DFT results

HSE06 on r2SCAN geometries gives an O atom (bonded to 2 In and 1 Ga; 3.12 Å from the defect) at interstitial H (charge -1; as H on metal; nearest metals Ga at 1.6 Å, Ga at 2.0 Å, Ga at 2.8 Å, In at 3.2 Å and In at 3.2 Å) in amorphous In-Ga oxide (In:Ga = 1:1) (remark: such values missed their lab check; a learned potential made the glass; usually not the lowest form at this charge) a C_Q(¹⁷O) of 6.28 MHz.
optB88-vdW//rev-vdW-DF2 predicts that the conversion of adsorbed MoBr4 and adsorbed SiI3 into adsorbed MoBr3 and adsorbed SiBrI3 on Si-terminated Mo3Si(110) (remark: the same calculation in rev-vdW-DF2 missed its lab check) has a ΔE‡ from the separately adsorbed reactants of 1.01 eV.
B2GP-PLYP-D3(BJ)//ωB97X-D3(BJ) gives Ta(NH2)⁺ formation from gas-phase TaCl(NH2) (e⁻ + TaCl(NH2) → Ta(NH2)⁺ + Cl + 2e⁻) (remark: not checked against measurements; a ground state's spin is unsure) an Eth (thermochemical, 0 K) of 11.91 eV.
PBEsol on r2SCAN+rVV10 geometries gives the layered Ruddlesden-Popper perovskite Sr4Ti3O10 ((001) film at +2% biaxial strain, space group Aea2, the ideal Ruddlesden-Popper cell's axes a ≤ b) (remark: not checked against measurements) a mean Born effective charge Z*aa of O of -2.90 e, a mean Born effective charge Z*bb of O of -2.90 e and an average Born effective charge of O along the c axis of -2.93 e.